Simulation summary

With transition-state theory on optB88-vdW//r2SCAN+rVV10 (no better than guessing on published processes), we obtain for the initial uptake of SiCl4 with no inhibitor on bare Si(100), with buckled dimers (p(2×2)) versus dried amorphous SiO2, with strained, exposed Si and 1.4 free OH per nm² (precursor at 10 Pa) (remark: r2SCAN+rVV10 missed its lab check on sticking probabilities; first steps on ideal surfaces, not a film's selectivity; one patch of a glass that a learned potential made; the limits are for a further step that takes 1 s or no time; the slab has a lower form; this approach missed its lab check on selectivity; uptake on bare Si may be too low) a lower limit of log10 of the uptake rate on bare Si over that on dried SiO2 (400 °C) of 2.8, a lower limit of log10 of the uptake rate on bare Si over that on dried SiO2 (500 °C) of 2.5, a lower limit of log10 of the uptake rate on bare Si over that on dried SiO2 (600 °C) of 1.5, a upper limit of log10 of the uptake rate on bare Si over that on dried SiO2 (400 °C) of 4.4, a upper limit of log10 of the uptake rate on bare Si over that on dried SiO2 (500 °C) of 4.6 and a upper limit of log10 of the uptake rate on bare Si over that on dried SiO2 (600 °C) of 3.4.